When hexagonal Zn<sub>2</sub>Sc (P-62m) is calculated with HSE (remark: doubtful: it includes the strain energy of another functional's geometry), the E − E(P6/mmm) is 17.19 meV per atom.